* Sr4SiGeO8 [#65]: DFT (r2SCAN) formation energy per atom -2.91 eV atom⁻¹
* In2Al3P4Sb [Cm]: PET-OMat-S (machine-learned potential) formation energy per atom -0.37 eV atom⁻¹
* Cs3Te2Se2 [#2]: OFR2 (remark: doubtful: it includes the strain energy of another functional's geometry) formation energy per atom -0.86 eV atom⁻¹
* W5Cr [#12]: DFT (r2SCAN) formation energy per atom 0.10 eV atom⁻¹
* Lu4Pd3PtSi4 [#5]: BEEF-vdW (remark: doubtful: it includes the strain energy of another functional's geometry) formation energy per atom -0.85 eV atom⁻¹
* CsAuC2 [#123]: r²SCAN+rVV10+SOC formation energy per atom 0.13 eV atom⁻¹
* WFePt2 [P4/mmm]: r²SCAN+rVV10 (remark: doubtful: it includes the strain energy of another functional's geometry) formation energy per atom -0.28 eV atom⁻¹
* Sr2Au3Ga6 [P-62m]: DFT (PBEsol) formation energy per atom -0.52 eV atom⁻¹
* Y6Au5Sn [#65]: PET-OMat-S (machine-learned potential) formation energy per atom -0.85 eV atom⁻¹
* ThNAt [#129]: PET-MAD-S 1.6+D3(BJ) (machine-learned potential) formation energy per atom -2.04 eV atom⁻¹
* Sc8SnGe3Se4 [#166]: r²SCAN-L (remark: doubtful: it includes the strain energy of another functional's geometry) formation energy per atom -1.28 eV atom⁻¹
* CoPdZn2 [#123]: DFT (r2SCAN) formation energy per atom -0.22 eV atom⁻¹
* Ti4CrAlN2 [P-6m2]: DFT (r2SCAN) formation energy per atom -1.09 eV atom⁻¹
* Pt2B [#58]: r²SCAN+SOC formation energy per atom -0.24 eV atom⁻¹
* ZrTiSe2S2 [P2/m]: r²SCAN+rVV10 (remark: doubtful: it includes the strain energy of another functional's geometry) formation energy per atom -1.56 eV atom⁻¹
* MgSc3Au2 [P4/mmm]: r²SCAN+SOC formation energy per atom -0.63 eV atom⁻¹
* CdZn4S3Te2 [Imm2]: DFT (LDA) (remark: doubtful: it includes the strain energy of another functional's geometry) formation energy per atom -0.50 eV atom⁻¹
* TaMo2Se4S2 [#8]: rev-vdW-DF2 formation energy per atom -0.85 eV atom⁻¹
* NiRe2O8 [#164], 2D slab, 1 layer: rMS-RPBEl (remark: doubtful: it includes the strain energy of another functional's geometry) formation energy per atom -1.27 eV atom⁻¹
* NbIr8 [I4/mmm]: DFT (LDA) (remark: doubtful: it includes the strain energy of another functional's geometry) formation energy per atom -0.22 eV atom⁻¹
* Au6CuSn12 [#148]: SevenNet-l3i5 (machine-learned potential) formation energy per atom -0.12 eV atom⁻¹
* Mg2CdO3 [#10]: SevenNet-l3i5+D3(BJ) (machine-learned potential) formation energy per atom -2.15 eV atom⁻¹
* Ga2TeS4 [C2/m]: r²SCAN+rVV10 (remark: doubtful: it includes the strain energy of another functional's geometry) formation energy per atom -0.59 eV atom⁻¹
* Ca2Pd2Al4SiGe [#38]: LAK formation energy per atom -0.62 eV atom⁻¹
* Ba4ZnO [#63]: DFT (r2SCAN) formation energy per atom -0.97 eV atom⁻¹
* FrK2AgAu2Bi2 [#12]: DFT (PBEsol) formation energy per atom -0.30 eV atom⁻¹
* Fr2PoCl4Br2 [I4/mmm]: MS1 (remark: doubtful: it includes the strain energy of another functional's geometry) formation energy per atom -1.38 eV atom⁻¹
* Zr2NiAsP [#194]: BEEF-vdW (remark: doubtful: it includes the strain energy of another functional's geometry) formation energy per atom -1.13 eV atom⁻¹
* Ti4TaAl5 [#10]: PET-OMat-S (machine-learned potential) formation energy per atom -0.38 eV atom⁻¹
* Pd4Te [#43]: DFT (PBEsol) formation energy per atom -0.20 eV atom⁻¹
* Ti2PtSe6 [#162]: vdW-DF2 formation energy per atom -0.82 eV atom⁻¹
* Na4AlGa3P4H4 [#8]: DFT (r2SCAN) formation energy per atom -0.50 eV atom⁻¹